DFT results

reaction Ir(hfac)(CO)2* + H* → Ir(CO)2* + Hhfac* on Ir(211) precovered with 5.5 H per nm², 1.82 nm² cell, Hhfac: hexafluoroacetylacetone (enol), hfac: hexafluoroacetylacetonate by rev-vdW-DF2 (remark: this method missed its lab check on clean surfaces' barriers) → activation energy relative to the separately adsorbed reactants 0.74 eV
the reaction CHC(O)O* + O* → CC(O)O* + OH* on Rh(100) by optB88-vdW//rev-vdW-DF2 (remark: the same calculation in rev-vdW-DF2 missed its lab check) → activation energy relative to the separately adsorbed reactants 0.87 eV